DFT results

At the r2SCAN+rVV10 level, an inhibitor layer of trimethoxy(propyl)silane (bound by Si(nPr)(OMe)3 → SiC5H13O2* + CH3O*) on bare TiSi2 (C54) (001) (1.57 nm² cell, 0.6 molecules per nm²) (remark: sensitive to the site; the slab has a lower form) shows a fractional coverage based on van der Waals radii of 0.38, a widest opening diameter of 8.4 Å and a mean molecular height above the surface, measured to the topmost atom of 4.6 Å.
At the r2SCAN+rVV10 level, a full inhibitor layer of hexamethyldisilazane (bound by SiMe3(NHSiMe3) + H* → SiC3H9* + SiC3H11N) on SiOCH model surface of methylated a-SiO2 (2.8 Si-CH3/nm², 1.4 OH/nm²) (1.45 nm² cell, 0.7 molecules per nm²) (remark: another form might fill its gaps; one patch of a glass that a learned potential made; the slab may have a lower form) shows a fractional coverage based on van der Waals radii of 0.22, a widest opening diameter of 10.0 Å and a mean molecular height above the surface, measured to the topmost atom of 3.5 Å.
At the r2SCAN+rVV10 level, an inhibitor layer of butanal (bound by butanal + H* → C4H9O*) on OH/NH-covered β-Si3N4(0001), with 6.0 OH nm⁻² and 6.0 NH nm⁻² (1.50 nm² cell, 0.7 molecules per nm²) (remark: the slab has a lower form; this layer may not form) shows a fractional coverage based on van der Waals radii of 0.21, a widest opening diameter of 8.7 Å and a mean molecular height above the surface, measured to the topmost atom of 4.0 Å.
According to r2SCAN+rVV10, a full inhibitor layer of 1,3-dimethylimidazol-2-ylidene (bound by IMe → IMe*) on OH-terminated amorphous Al2O3 (7.2 OH nm⁻²) (1.11 nm² cell, 0.9 molecules per nm²) (remark: one more molecule would fit; one patch of a glass that a learned potential made; the slab has a lower form) has a fractional coverage based on van der Waals radii of 0.27, a widest opening diameter of 7.6 Å and a mean molecular height above the surface, measured to the topmost atom of 3.9 Å.
According to r2SCAN+rVV10, an inhibitor layer of (dimethylamino)trimethylsilane (bound by SiMe3(NMe2) → SiC5H14N* + ½ H2) on bare Cu(100) (1.01 nm² cell, 1.0 molecules per nm²) has a fractional coverage based on van der Waals radii of 0.42, a widest opening diameter of 6.2 Å and a mean molecular height above the surface, measured to the topmost atom of 5.4 Å.
At the r2SCAN+rVV10 level, an inhibitor layer of butyltrihydroxysilane (bound by Si(nBu)(OH)3 + OH* → SiC4H11O3* + H2O) on OH-terminated amorphous HfO2 (6.7 OH nm⁻²) (1.19 nm² cell, 0.8 molecules per nm²) (remark: one patch of a glass that a learned potential made; sensitive to the site; some protons have moved) shows a fractional coverage based on van der Waals radii of 0.38, a widest opening diameter of 5.9 Å and a mean molecular height above the surface, measured to the topmost atom of 2.3 Å.
At the r2SCAN+rVV10 level, an inhibitor layer of 3-hexyne (bound by hexyne + H* → C6H11*) on Co native oxide surface model: wurtzite CoO(0001), 5.7 OH/nm², all bridging (1.40 nm² cell, 0.7 molecules per nm²) (remark: this layer may not form) shows a fractional coverage based on van der Waals radii of 0.27, a widest opening diameter of 8.0 Å and a mean molecular height above the surface, measured to the topmost atom of 3.1 Å.
According to r2SCAN+rVV10, an inhibitor layer of diethyl disulfide (bound by Et2S2 → 2 C2H5S*) on pristine W(110) (1.48 nm² cell, 0.7 molecules per nm²) has a fractional coverage based on van der Waals radii of 0.27, a widest opening diameter of 8.9 Å and a mean molecular height above the surface, measured to the topmost atom of 4.9 Å.